[DFT (r2SCAN)] Na₂₃Sb₇S₃₂(0 0 1) slab (C2, No. 5) (remark: perhaps lowered by a distortion): specific surface energy = 0.46 J/m²